{"formula": "Rh₅TiScP₂", "sg": "P4/mmm, No. 123", "case": "wavelength: 350, thickness: 10", "xc": "r²SCAN", "minimum ħω_p over polarizations [eV]": 2.87, "power reflection coefficient at 350 nm [%]": 55, "quasi-static Q_LSPR (−ε_1/ε_2) at 350 nm": 0.33, "CIE 1976 lightness (L*)": 82, "CIE a*": 1, "b* (yellowness/blueness)": 0.00}